Calculated properties

We ran HSE on a substitutional silver impurity at the aluminum site in ordered Sc0.125Al0.875N [Cm] (atomically ordered alloy, substitution at the 2a Wyckoff site, 4 neighbouring N atoms, average site–N distance 1.91 Å, atoms exchanged with the pure elements) (remark: not checked against measurements) and found that its formation energy (E_F = E_g/2) is 6.55 eV, its defect charge state q (E_F at midgap) is -2 e, its defect formation energy of the +4 charge state for E_F at the valence band edge is 6.41 eV, its defect formation energy of the +3 charge state for E_F at the valence band edge is 6.71 eV, its defect formation energy of the +1 charge state for E_F at the valence band edge is 7.33 eV and its defect formation energy of the 0 charge state for E_F at the valence band edge is 8.12 eV.
We ran r²SCAN on Ta solute atom in the Σ7 (321)/[-111] symmetric tilt GB in face-centred cubic Ir (solute on the Ir site 2.5 Å away from the interface plane, boundary area of 0.83 nm² per solute atom) (remark: this method missed its lab check) and found that its segregation energy relative to a substitutional site in bulk Ir (negative = favorable segregation) is 0.28 eV.